Computed values

Compound & Symmetry & Theory & Shear modulus (Hill average) [GPa] & Young's modulus (Hill average) [GPa] & Elastic constant C11 [GPa] & Elastic constant C12 [GPa] & Elastic constant C13 [GPa] & Elastic constant C33 [GPa] \\
\hline
CaBi$_2$SiO$_6$ & R3 & SevenNet-l3i5 (machine-learned potential) & 27.26 & 74.60 & 167.7 & 114.3 & 49.94 & 121.5 \\